According to PBE, a neutral O vacancy (next to 2 Cr and 1 Ta) in CrTaO4 [Cmmm] (24-atom cell, from the pure elements) (remark: doubtful: it includes the strain energy of another functional's geometry) has an E_f of 5.01 eV.
According to PET-OMat-S (machine-learned potential), a neutral missing tellurium atom (site 5 of 5) in rhombohedral In₇Te₁₀ [No. 155] (In-rich limit, 34-atom supercell) has an E_f of 1.35 eV.
At the PBE level, a neutral carbon interstitial defect in silicon-XII (32-site supercell, all Δμ = 0 relative to the elemental phases) shows an E_f of 2.32 eV.
At the SevenNet-l3i5 (machine-learned potential) level, a neutral tantalum antisite on the tungsten site in hexagonal TaWS₄ [No. 187] (24-site supercell, all Δμ = 0 relative to the elemental phases) (remark: doubtful: it includes the strain energy of another functional's geometry) shows an E_f of -0.59 eV.
According to PET-OMat-S (machine-learned potential), a neutral missing arsenic atom (next to 2 Al and 2 In) in monoclinic AlGaInAs₃ [No. 8] (36-site supercell, all Δμ = 0 relative to the elemental phases) has an E_f of 2.52 eV.
According to r2SCAN+D3(BJ), a neutral As vacancy (next to 4 Ga) in GaAlAs2 [R3m] (32-atom cell, from the pure elements) (remark: doubtful: it includes the strain energy of another functional's geometry) has an E_f of 3.70 eV.
According to PBEsol, a neutral missing nickel atom in L12 FeNi₃ (Ni-rich limit, 32-atom supercell) has an E_f of 1.88 eV.
According to LDA, a neutral missing boron atom in tetragonal B₂PAs [No. 115] (32-site supercell, all Δμ = 0 relative to the elemental phases) (remark: doubtful: it includes the strain energy of another functional's geometry) has an E_f of 3.27 eV.
At the r2SCAN level, a neutral boron interstitial defect in trigonal Nb₃C₂I [No. 164] (24-site supercell, all Δμ = 0 relative to the elemental phases) (remark: doubtful: it includes the strain energy of another functional's geometry) shows an E_f of 2.45 eV.
According to PBE+D3(BJ), a neutral H interstitial in MgO [F-43m] (32-atom cell, O-rich) (remark: doubtful: it includes the strain energy of another functional's geometry) has an E_f of 2.61 eV.
At the LDA level, a neutral sulfur antisite on the molybdenum site (next to 6 S) in trigonal ordered MoS₁.₅Se₀.₅ [No. 156] (24-site supercell, all Δμ = 0 relative to the elemental phases) (remark: doubtful: it includes the strain energy of another functional's geometry) shows an E_f of 6.17 eV.
According to PBE, a neutral missing carbon atom in tetragonal ordered Ge₀.₅Si₀.₅C [No. 115] (32-site supercell, all Δμ = 0 relative to the elemental phases) has an E_f of 3.70 eV.
According to AM05, a neutral missing oxygen atom (site 4 of 4) in tetragonal MoRe₃O₁₂ [No. 123] (32-site supercell, all Δμ = 0 relative to the elemental phases) (remark: doubtful: it includes the strain energy of another functional's geometry) has an E_f of 3.77 eV.
At the PBEsol level, a neutral hydrogen interstitial defect in orthorhombic IrTiO₄ [No. 65] (24-site supercell, all Δμ = 0 relative to the elemental phases) shows an E_f of -0.50 eV.
At the PBEsol level, a neutral missing oxygen atom (site 2 of 6) in trigonal Zn₅MgO₆ [No. 156] (36-site supercell, all Δμ = 0 relative to the elemental phases) shows an E_f of 3.85 eV.
At the SevenNet-l3i5 (machine-learned potential) level, a neutral Li interstitial in Si2GeSn [P-4m2] (32-atom cell, from the pure elements) shows an E_f of -0.18 eV.